CuAgLi4 [Amm2, orthorhombic] was studied in PET-MAD-S 1.6 (machine-learned potential) (remark: doubtful: the cell and its end members may not have kept one structure), where its energy of mixing from Ag5Cu and Li5Cu in the Amm2 structure equals -92.54 meV/atom.